[r2SCAN+D3(BJ)] CaZnAsCl in R-3m, two-dimensional structure, number of layers: 2: cleavage energy = 0.2 J/m²
[DFT-HSE06] Mg2Cd3S4Te in I-4m2, Ga substituting for Cd (next to 4 S), 1 of 15 replaced: substitution energy = 1.4 eV